DFT results

DFT (PBEsol) run on trigonal YSc₄AlN₆ (P3̄m1) (remark: without LO-TO splitting) finished: ω_max(Γ) = 660 cm⁻¹
hybrid DFT (HSE06) run on trigonal PtAuIn₂ (P3̄m1) finished: E_form = -0.5 eV atom⁻¹
SCAN+rVV10 run on VNbWC3 (I4mm) finished: DOS near EF (about ±0.2 eV) = 0.452 states/eV per atom
mBEEF run on cubic HfMnCuRh (F4̄3m), on the lattice of HfMnIrRh finished: DOS near EF (about ±0.2 eV) = 0.637 states/eV per atom, average vF = 4.686 10⁵ m/s, spin polarization around the Fermi energy = -3.33 %, maximum site-projected spin moment = 4.120 Bohr magnetons
hybrid DFT (HSE06) run on monoclinic ScIn₂SbTe₆ (Pm) finished: theoretical Eg = 1.0 eV
DFT (r2SCAN) run on rhombohedral NiPd (R3̄m), on the lattice of NiCu finished: frequency of the lowest Γ-point optical mode (negative values denote imaginary frequencies) = 89.88 cm⁻¹
PET-OMat-S (machine-learned potential) run on tetragonal SrRhZnAl₂ (I4mm) finished: Voigt–Reuss–Hill shear modulus = 24.63 GPa, polycrystalline Young's modulus (Hill) = 65.27 GPa, second-order elastic constant C11 = 83.74 GPa, second-order elastic constant C12 = 42.40 GPa, second-order elastic constant C13 = 54.52 GPa, second-order elastic constant C33 = 93.03 GPa
optPBE-vdW run on hexagonal Be₅Hf (P6/mmm) finished: DOS near EF (about ±0.2 eV) = 0.254 states/eV per atom, isotropically averaged Drude plasma energy = 3.652 eV, Drude plasma frequency for light polarized in the basal plane = 3.650 eV, Drude plasma frequency for light polarized along c = 3.658 eV, direction-averaged resistivity scaling figure of merit (ρ0λ) = 18.34 10⁻¹⁶ Ω m², product of resistivity and electron mean free path in the ab plane = 17.25 10⁻¹⁶ Ω m²